Simulation summary

Within DFT-r2SCAN, Ti3 Zn1 Zr1 (P1̄) is found to have a plasma energy of 2.13 eV, an RMS Fermi velocity of 1.68 ×10⁵ m/s, a resistivity–mean free path product (ρλ) of 19.9 ×10⁻¹⁶ Ω m², a ħω_p,min of 1.74 eV, a maximum plasma energy ħω_p of 2.47 eV and a resistivity–mean free path product along the best axis of 15.4 ×10⁻¹⁶ Ω m².
Within DFT-r2SCAN, Mg2Pd3Ga (Cmmm) is found to have a plasma energy of 6.76 eV, an RMS Fermi velocity of 8.48 ×10⁵ m/s, a resistivity–mean free path product (ρλ) of 9.48 ×10⁻¹⁶ Ω m², a ħω_p,min of 6.53 eV, a maximum plasma energy ħω_p of 6.92 eV and a resistivity–mean free path product along the best axis of 8.97 ×10⁻¹⁶ Ω m².
Within DFT-r2SCAN, C1 Mn3 N1 Zn1 (P3̄m1) is found to have a plasma energy of 2.44 eV, an RMS Fermi velocity of 2.83 ×10⁵ m/s, a resistivity–mean free path product (ρλ) of 25.1 ×10⁻¹⁶ Ω m², a ħω_p,min of 1.81 eV, a maximum plasma energy ħω_p of 2.70 eV and a resistivity–mean free path product along the best axis of 20.9 ×10⁻¹⁶ Ω m².
Within r2SCAN+rVV10, TlInBi (P-6m2) is found to have a plasma energy of 6.70 eV, an RMS Fermi velocity of 10.5 ×10⁵ m/s, a resistivity–mean free path product (ρλ) of 12.4 ×10⁻¹⁶ Ω m², a ħω_p,min of 6.52 eV, a maximum plasma energy ħω_p of 7.04 eV and a resistivity–mean free path product along the best axis of 11.0 ×10⁻¹⁶ Ω m².